compound & space group & case & functional & remark & result & measured \\
\hline
TiWCr$_2$C$_2$ & No. 99 & +0.75% uniaxial strain parallel to [110] & DFT (PBEsol) & - & average DOS within approximately ±0.2 eV of the Fermi level 0.604 states/eV per atom; strain energy E$_s$ 0.987 meV per atom; applied uniaxial stress (σ > 0 for tension) 4.220 GPa & - \\
ZrW2MoN4 & P2/m & - & DFT (PBE) & doubtful: the k-mesh, or the interpolation on it, may be too coarse & average DOS within approximately ±0.2 eV of the Fermi level 0.414 states/eV per atom & - \\
TaWN$_2$ & No. 156 & -1.6% equibiaxial strain in (0001) & DFT (PBE) & - & average DOS within approximately ±0.2 eV of the Fermi level 0.628 states/eV per atom; strain energy E$_s$ 6.283 meV per atom; average of the two in-plane principal stresses (tension taken as positive) -4.992 GPa & - \\
HfV$_2$W$_3$ & No. 65 & - & DFT (PBE) & - & average DOS within approximately ±0.2 eV of the Fermi level 0.948 states/eV per atom & - \\
RuRhCo$_2$ & No. 123 & - & PW91 & - & average DOS within approximately ±0.2 eV of the Fermi level 1.339 states/eV per atom; mean magnitude of the group velocity on the Fermi surface 3.678 10⁵ m/s; spin polarisation near the Fermi level -5.03 %; largest local magnetic moment (spin contribution) 0.943 μ_B & - \\
PtCoB$_2$ & No. 31 & at the lattice parameters of FeCoB$_2$ & RPBE & - & average DOS within approximately ±0.2 eV of the Fermi level 0.531 states/eV per atom & - \\
VN & Fm-3m & on the lattice of NbN & SCAN & - & average DOS within approximately ±0.2 eV of the Fermi level 1.109 states/eV per atom; spin polarisation near the Fermi level 87.67 %; largest local magnetic moment (spin contribution) 1.823 μ_B & - \\
Ge$_3$Sn & No. 225 & - & PW91 & - & average DOS within approximately ±0.2 eV of the Fermi level 0.612 states/eV per atom; mean magnitude of the group velocity on the Fermi surface 10.41 10⁵ m/s & - \\
In$_2$GaTe$_2$Se & No. 71 & +1.5% uniaxial strain parallel to [010] & DFT (PBEsol) & - & average DOS within approximately ±0.2 eV of the Fermi level 0.349 states/eV per atom; strain energy E$_s$ 1.439 meV per atom; applied uniaxial stress (σ > 0 for tension) 1.075 GPa & - \\
NbWCN & No. 51 & - & DFT (r2SCAN) & - & average DOS within approximately ±0.2 eV of the Fermi level 0.200 states/eV per atom & - \\
HfNbO4 & R-3m & +3.6% uniaxial strain along [0001], other dimensions held & DFT (r2SCAN) & - & average DOS within approximately ±0.2 eV of the Fermi level 0.916 states/eV per atom; applied uniaxial stress (σ > 0 for tension) 11.60 GPa & - \\
CoAs & Pnma & +3% biaxial strain in the (001) plane & DFT (PBE) & - & average DOS within approximately ±0.2 eV of the Fermi level 0.672 states/eV per atom; spin polarisation near the Fermi level 0.29 %; largest local magnetic moment (spin contribution) 0.054 μ_B; strain energy E$_s$ 19.16 meV per atom; average of the two in-plane principal stresses (tension taken as positive) 7.317 GPa & - \\
NiFe & No. 187 & +1.5% [1$\bar{1}$00]/[0001] shear strain & DFT (PBEsol) & - & average DOS within approximately ±0.2 eV of the Fermi level 0.923 states/eV per atom; mean magnitude of the group velocity on the Fermi surface 3.201 10⁵ m/s; spin polarisation near the Fermi level -40.86 %; largest local magnetic moment (spin contribution) 2.366 μ_B; strain energy E$_s$ 0.585 meV per atom; tangential stress 1.165 GPa & unstrained Fe0.5Ni0.5 (alloy, Fm-3m): ordered moment = 2.6 μB (for Fe, neutron diffraction and magnetometry) \\
ZrHfN2 & P-6m2 & - & AM05 & - & average DOS within approximately ±0.2 eV of the Fermi level 0.258 states/eV per atom & - \\
Au$_2$SnBi & No. 187 & - & revPBE & - & average DOS within approximately ±0.2 eV of the Fermi level 0.419 states/eV per atom & - \\
osbornite (titanium mononitride) & - & - & SCAN & - & average DOS within approximately ±0.2 eV of the Fermi level 0.404 states/eV per atom; mean magnitude of the group velocity on the Fermi surface 7.348 10⁵ m/s & - \\
PtSe & No. 225 & - & DFT (PBEsol) & - & average DOS within approximately ±0.2 eV of the Fermi level 0.505 states/eV per atom; mean magnitude of the group velocity on the Fermi surface 10.84 10⁵ m/s; energy relative to the P42/m phase 240.3 meV per atom & - \\
L12 VPt$_3$ & - & -0.5% equibiaxial strain in (111) & DFT (r2SCAN) & - & average DOS within approximately ±0.2 eV of the Fermi level 0.922 states/eV per atom; spin polarisation near the Fermi level 59.03 %; largest local magnetic moment (spin contribution) 1.708 μ_B & unstrained VPt3 (phase not stated): ordered moment = 1 μB (for V, 1.7 K, atomically ordered) \\
hexagonal InVP2Br2 & #187 & +1% biaxial strain in the (0001) plane, other dimensions held & SCAN & - & average DOS within approximately ±0.2 eV of the Fermi level 0.549 states/eV per atom & - \\
ZrWC2 & P-6m2 & +2.4% biaxial strain in the (0001) plane & DFT-LDA & - & average DOS within approximately ±0.2 eV of the Fermi level 0.643 states/eV per atom; mean magnitude of the group velocity on the Fermi surface 2.938 10⁵ m/s & - \\
MgHg2Zn2O5 & C2/m & - & PW91 & - & average DOS within approximately ±0.2 eV of the Fermi level 0.104 states/eV per atom & - \\
Si7C & P-43m & -1.5% biaxial strain in the (001) plane & DFT-LDA & - & average DOS within approximately ±0.2 eV of the Fermi level 0.071 states/eV per atom; strain energy E$_s$ 4.984 meV per atom; average of the two in-plane principal stresses (tension taken as positive) -3.135 GPa & - \\
SrCaFe$_2$Bi$_4$ & No. 99 & - & DFT (PBE) & not the ground state; doubtful & average DOS within approximately ±0.2 eV of the Fermi level 0.896 states/eV per atom & - \\
Co$_4$HfZrSi$_4$ & No. 12 & +2% equibiaxial strain in (100) & optB88-vdW & - & average DOS within approximately ±0.2 eV of the Fermi level 0.625 states/eV per atom & - \\
delta′-NbN & P63/mmc & - & PW91 & - & average DOS within approximately ±0.2 eV of the Fermi level 0.206 states/eV per atom; mean magnitude of the group velocity on the Fermi surface 4.474 10⁵ m/s & - \\
Sn3Ge & P-4m2 & -1.6% biaxial strain in the (001) plane & DFT (PBE) & - & average DOS within approximately ±0.2 eV of the Fermi level 0.090 states/eV per atom; strain energy E$_s$ 3.599 meV per atom; average of the two in-plane principal stresses (tension taken as positive) -1.088 GPa & - \\
tantalum metal (Ta) & No. 229 & - & AM05 & - & average DOS within approximately ±0.2 eV of the Fermi level 1.294 states/eV per atom; mean magnitude of the group velocity on the Fermi surface 6.153 10⁵ m/s & - \\
HfCrN$_2$ & No. 187 & - & DFT (PBEsol) & doubtful & average DOS within approximately ±0.2 eV of the Fermi level 0.441 states/eV per atom & - \\
Co$_3$Cu$_3$Cd$_2$N$_2$ & No. 115 & - & DFT (PBEsol) & - & average DOS within approximately ±0.2 eV of the Fermi level 0.450 states/eV per atom; spin polarisation near the Fermi level -18.26 %; largest local magnetic moment (spin contribution) 0.880 μ_B & - \\
yttrium orthoferrite (YFeO$_3$) & No. 221 & - & PBE+U & - & average DOS within approximately ±0.2 eV of the Fermi level 0.155 states/eV per atom; spin polarisation near the Fermi level -6.70 %; largest local magnetic moment (spin contribution) 3.882 μ_B & - \\
Fe$_5$Co$_3$ & No. 65 & +0.75% equibiaxial strain in (001) & DFT (PBE) & - & average DOS within approximately ±0.2 eV of the Fermi level 0.715 states/eV per atom; spin polarisation near the Fermi level -51.29 %; largest local magnetic moment (spin contribution) 2.636 μ_B; strain energy E$_s$ 1.237 meV per atom; average of the two in-plane principal stresses (tension taken as positive) 2.505 GPa & - \\
MgCrPBr & No. 25 & +4.5% [010]/[001] shear strain & LDA (VWN) & - & average DOS within approximately ±0.2 eV of the Fermi level 0.408 states/eV per atom; mean magnitude of the group velocity on the Fermi surface 2.747 10⁵ m/s; spin polarisation near the Fermi level 99.95 %; largest local magnetic moment (spin contribution) 3.324 μ_B & - \\